{"compound": "SrTiRh", "space_group": "P4/nmm", "method": "r²SCAN", "mean atoms-in-molecules (AIM) charge on Sr [e]": 1.21, "mean atoms-in-molecules (AIM) charge on Ti [e]": 1.24, "mean atoms-in-molecules (AIM) charge on Rh [e]": -2.45}
{"compound": "Ba2HoInSe5", "space_group": "#36", "method": "r2SCAN+rVV10", "mean atoms-in-molecules (AIM) charge on Ba [e]": 1.46, "mean atoms-in-molecules (AIM) charge on Ho [e]": 1.88, "mean atoms-in-molecules (AIM) charge on In [e]": 1.10, "mean atoms-in-molecules (AIM) charge on Se [e]": -1.18}
{"compound": "CaAgIrF6", "space_group": "#163", "method": "r²SCAN", "mean atoms-in-molecules (AIM) charge on Ag [e]": 0.83, "mean atoms-in-molecules (AIM) charge on Ca [e]": 1.70, "mean atoms-in-molecules (AIM) charge on Ir [e]": 1.70, "mean atoms-in-molecules (AIM) charge on F [e]": -0.71}
{"compound": "Zr3TiGa2", "space_group": "#65", "method": "r²SCAN", "mean atoms-in-molecules (AIM) charge on Zr [e]": 0.82, "mean atoms-in-molecules (AIM) charge on Ti [e]": 0.54, "mean atoms-in-molecules (AIM) charge on Ga [e]": -1.50}
{"compound": "C6H11Cl3O2", "space_group": "#4", "method": "r2SCAN+rVV10", "mean atoms-in-molecules (AIM) charge on C [e]": 0.23, "mean atoms-in-molecules (AIM) charge on H [e]": 0.17, "mean atoms-in-molecules (AIM) charge on O [e]": -1.19, "mean atoms-in-molecules (AIM) charge on Cl [e]": -0.29}
{"compound": "CrSbO4", "space_group": "#14", "method": "r2SCAN+U", "mean atoms-in-molecules (AIM) charge on Cr [e]": 1.94, "mean atoms-in-molecules (AIM) charge on Sb [e]": 3.11, "mean atoms-in-molecules (AIM) charge on O [e]": -1.26}
{"compound": "CsRb2PaS4", "space_group": "C2/m", "method": "r2SCAN+rVV10", "mean atoms-in-molecules (AIM) charge on Cs [e]": 0.77, "mean atoms-in-molecules (AIM) charge on Rb [e]": 0.81, "mean atoms-in-molecules (AIM) charge on Pa [e]": 2.35, "mean atoms-in-molecules (AIM) charge on S [e]": -1.18}
{"compound": "TiAgAuIn", "space_group": "#119", "method": "r²SCAN", "mean atoms-in-molecules (AIM) charge on Ti [e]": 1.39, "mean atoms-in-molecules (AIM) charge on Ag [e]": -0.55, "mean atoms-in-molecules (AIM) charge on Au [e]": -1.24, "mean atoms-in-molecules (AIM) charge on In [e]": 0.40}
{"compound": "C16H10BrF3N2O", "space_group": "#2", "method": "r2SCAN+rVV10", "mean atoms-in-molecules (AIM) charge on C [e]": 0.31, "mean atoms-in-molecules (AIM) charge on H [e]": 0.09, "mean atoms-in-molecules (AIM) charge on O [e]": -1.20, "mean atoms-in-molecules (AIM) charge on N [e]": -1.26, "mean atoms-in-molecules (AIM) charge on Br [e]": -0.06, "mean atoms-in-molecules (AIM) charge on F [e]": -0.68}
{"compound": "τ-boride Nb2Co21B6", "method": "r²SCAN", "mean atoms-in-molecules (AIM) charge on Nb [e]": 1.32, "mean atoms-in-molecules (AIM) charge on Co [e]": 0.01, "mean atoms-in-molecules (AIM) charge on B [e]": -0.47}
{"compound": "KAu(SO4)2", "space_group": "#2", "method": "r²SCAN", "mean atoms-in-molecules (AIM) charge on K [e]": 0.92, "mean atoms-in-molecules (AIM) charge on Au [e]": 1.33, "mean atoms-in-molecules (AIM) charge on S [e]": 4.01, "mean atoms-in-molecules (AIM) charge on O [e]": -1.28}
{"compound": "C16H10BrN4O3Re", "space_group": "#2", "method": "r2SCAN+rVV10", "mean atoms-in-molecules (AIM) charge on Re [e]": 1.45, "mean atoms-in-molecules (AIM) charge on C [e]": 0.45, "mean atoms-in-molecules (AIM) charge on O [e]": -1.22, "mean atoms-in-molecules (AIM) charge on N [e]": -1.34, "mean atoms-in-molecules (AIM) charge on H [e]": 0.10, "mean atoms-in-molecules (AIM) charge on Br [e]": -0.62}
{"compound": "KAcSe4", "space_group": "#125", "method": "r2SCAN+rVV10", "mean atoms-in-molecules (AIM) charge on K [e]": 0.82, "mean atoms-in-molecules (AIM) charge on Ac [e]": 1.97, "mean atoms-in-molecules (AIM) charge on Se [e]": -0.70}
{"compound": "Ag2TeSe4", "space_group": "Pbam", "method": "r2SCAN+rVV10", "mean atoms-in-molecules (AIM) charge on Ag [e]": 0.37, "mean atoms-in-molecules (AIM) charge on Te [e]": 0.65, "mean atoms-in-molecules (AIM) charge on Se [e]": -0.35}
{"compound": "AgAuGa4", "space_group": "#123", "method": "r²SCAN", "mean atoms-in-molecules (AIM) charge on Ag [e]": -0.61, "mean atoms-in-molecules (AIM) charge on Au [e]": -1.10, "mean atoms-in-molecules (AIM) charge on Ga [e]": 0.43}
{"compound": "Na2Mn2Se3", "space_group": "#15", "method": "r²SCAN", "mean atoms-in-molecules (AIM) charge on Na [e]": 0.86, "mean atoms-in-molecules (AIM) charge on Mn [e]": 1.07, "mean atoms-in-molecules (AIM) charge on Se [e]": -1.28}
{"compound": "Sc4MgIr2Cu", "space_group": "#166", "method": "r²SCAN", "mean atoms-in-molecules (AIM) charge on Sc [e]": 1.51, "mean atoms-in-molecules (AIM) charge on Mg [e]": 1.38, "mean atoms-in-molecules (AIM) charge on Ir [e]": -3.23, "mean atoms-in-molecules (AIM) charge on Cu [e]": -0.96}
{"compound": "RaGd2PdO5", "space_group": "#127", "method": "r²SCAN", "mean atoms-in-molecules (AIM) charge on Ra [e]": 1.57, "mean atoms-in-molecules (AIM) charge on Gd [e]": 2.11, "mean atoms-in-molecules (AIM) charge on Pd [e]": 0.73, "mean atoms-in-molecules (AIM) charge on O [e]": -1.30}
{"compound": "Pr3Os", "space_group": "#62", "method": "r²SCAN", "mean atoms-in-molecules (AIM) charge on Pr [e]": 0.80, "mean atoms-in-molecules (AIM) charge on Os [e]": -2.41}
{"compound": "SrCaPt", "space_group": "#62", "method": "r²SCAN", "mean atoms-in-molecules (AIM) charge on Sr [e]": 1.23, "mean atoms-in-molecules (AIM) charge on Ca [e]": 1.23, "mean atoms-in-molecules (AIM) charge on Pt [e]": -2.47}
{"compound": "BaInAl", "space_group": "#12", "method": "r²SCAN", "mean atoms-in-molecules (AIM) charge on Ba [e]": 1.13, "mean atoms-in-molecules (AIM) charge on In [e]": -0.85, "mean atoms-in-molecules (AIM) charge on Al [e]": -0.28}
{"compound": "Ba2Pt4ZnSb3", "space_group": "#115", "method": "r²SCAN", "mean atoms-in-molecules (AIM) charge on Ba [e]": 1.31, "mean atoms-in-molecules (AIM) charge on Pt [e]": -1.00, "mean atoms-in-molecules (AIM) charge on Zn [e]": 0.42, "mean atoms-in-molecules (AIM) charge on Sb [e]": 0.32}
{"compound": "CrFe2As6", "space_group": "P2/m", "method": "r²SCAN", "mean atoms-in-molecules (AIM) charge on Cr [e]": 0.91, "mean atoms-in-molecules (AIM) charge on Fe [e]": 0.37, "mean atoms-in-molecules (AIM) charge on As [e]": -0.28}
{"compound": "Mg2NiCr3S8", "space_group": "R-3m", "method": "r²SCAN", "mean atoms-in-molecules (AIM) charge on Mg [e]": 1.67, "mean atoms-in-molecules (AIM) charge on Ni [e]": 0.85, "mean atoms-in-molecules (AIM) charge on Cr [e]": 1.43, "mean atoms-in-molecules (AIM) charge on S [e]": -1.06}
{"compound": "FeCo3Al2", "space_group": "#123", "method": "r²SCAN", "mean atoms-in-molecules (AIM) charge on Fe [e]": 0.30, "mean atoms-in-molecules (AIM) charge on Co [e]": -1.40, "mean atoms-in-molecules (AIM) charge on Al [e]": 1.95}
{"compound": "Rb2CaUSe4", "space_group": "#10", "method": "r2SCAN+rVV10", "mean atoms-in-molecules (AIM) charge on Rb [e]": 0.79, "mean atoms-in-molecules (AIM) charge on Ca [e]": 1.50, "mean atoms-in-molecules (AIM) charge on U [e]": 2.01, "mean atoms-in-molecules (AIM) charge on Se [e]": -1.27}
{"compound": "Rh5Ge2Si", "space_group": "#55", "method": "r²SCAN", "mean atoms-in-molecules (AIM) charge on Rh [e]": -0.44, "mean atoms-in-molecules (AIM) charge on Ge [e]": 0.52, "mean atoms-in-molecules (AIM) charge on Si [e]": 1.18}
{"compound": "PtAgZn2", "space_group": "P4/mmm", "method": "r²SCAN", "mean atoms-in-molecules (AIM) charge on Pt [e]": -0.73, "mean atoms-in-molecules (AIM) charge on Ag [e]": -0.22, "mean atoms-in-molecules (AIM) charge on Zn [e]": 0.47}
{"compound": "Nb4GeC2As", "space_group": "P-6m2", "method": "r²SCAN", "mean atoms-in-molecules (AIM) charge on Nb [e]": 1.45, "mean atoms-in-molecules (AIM) charge on Ge [e]": -0.94, "mean atoms-in-molecules (AIM) charge on C [e]": -1.86, "mean atoms-in-molecules (AIM) charge on As [e]": -1.12}
{"compound": "BaAu3Ga", "space_group": "#129", "method": "r²SCAN", "mean atoms-in-molecules (AIM) charge on Ba [e]": 1.41, "mean atoms-in-molecules (AIM) charge on Au [e]": -0.62, "mean atoms-in-molecules (AIM) charge on Ga [e]": 0.46}
{"compound": "Ti5Pd4Cu", "space_group": "Pmmm", "method": "r²SCAN", "mean atoms-in-molecules (AIM) charge on Ti [e]": 1.21, "mean atoms-in-molecules (AIM) charge on Pd [e]": -1.27, "mean atoms-in-molecules (AIM) charge on Cu [e]": -0.94}
{"compound": "KNa2PbF8", "space_group": "#10", "method": "r²SCAN", "mean atoms-in-molecules (AIM) charge on K [e]": 0.92, "mean atoms-in-molecules (AIM) charge on Na [e]": 0.91, "mean atoms-in-molecules (AIM) charge on Pb [e]": 2.51, "mean atoms-in-molecules (AIM) charge on F [e]": -0.66}